DFT results

With mBEEF, we obtain for ScHfNi (001) in Pnma (3.8 Å thick film) a workfunction of 2.88 eV. With r²SCAN, we obtain for CrTiSiN (11-20) in R3m (4.3 Å thick film) a workfunction of 3.48 eV. With r²SCAN, we obtain for ZrAg4 (110) in I4/m (4.6 Å thick film) a workfunction of 4.28 eV. With r²SCAN, we obtain for a (10-10) film of Zr3CoNi2Al3 (about 12 Å thick (on the ordered crystal's own axes), with Fe for the outermost Ni) (remark: doubtful) a workfunction of 3.74 eV. With r2SCAN+SOC, we obtain for MgLaAgIn (110) in F-43m (12.9 Å thick film) a workfunction of 3.49 eV. Calculations on a (010) film of Hf4O (about 14 Å thick) with rev-vdW-DF2 yield a workfunction of 3.58 eV. With OFR2, we obtain for a (001)-oriented surface of Ni3P (trinickel phosphide) in Cmcm (6.6 Å thick film) a workfunction of 3.93 eV. Calculations on Pt3SeTe5 (10-10) in P31m (6.0 Å thick film) with GGA-PBEsol yield a workfunction of 5.04 eV.